Computed values

CGe2Pb3Si2 [Cm] / GGA-PBEsol / volume 24.4 Å³/atom
Ag3AuNi2 [P4/mmm] / MACE-MPA-0 (machine-learned potential) (remark: without LO-TO splitting) / highest phonon wavenumber at q = 0 (without LO–TO splitting) 190 1/cm